First-principles data

With SevenNet-0 (machine-learned potential), we obtain for Zr2GaC (R3m) a bulk modulus of 117 GPa.

With DFT (PBEsol), we obtain for K2Na2PoTe (P4mm) (1/1 superlattice) a bulk modulus of 17 GPa.

With EAM (force field), we obtain for Ta2WTi (P4/mmm) a bulk modulus of 185 GPa.

With PET-OMAD-S (machine-learned potential), we obtain for CsZnAs (P63/mmc) a bulk modulus of 32 GPa.